First-principles data

hybrid DFT (HSE06) predicts that the (010) surface of AgBi3S5 (C2/m) (ending in AgBi3S5 over AgBi3S5, from the bulk band edges) has an electron affinity of 4.10 eV.
DFT (r2SCAN) gives a (11-20) slab of MgHgO2 (R-3m, rhombohedral) (top layer MgHgO2, then MgHgO2, from the bulk band edges) an electron affinity of 3.40 eV.